{"formula": "monoclinic Ag1 Cu1 O3 Sb1", "sg": "Pc, No. 7", "case": "at 10 GPa", "xc": "GGA-PBEsol", "remark": "doubtful", "directional harmonic mean hole mass ⟨1/m_h*⟩⁻¹ [m₀]": 2.191}
{"formula": "monoclinic As1 Mg1 P1 Si1", "sg": "C2, No. 5", "case": "C2 ordering", "xc": "SCAN", "directional harmonic mean hole mass ⟨1/m_h*⟩⁻¹ [m₀]": 0.332, "energy per atom referenced to the I212121 atomic arrangement [meV/atom]": 1.164}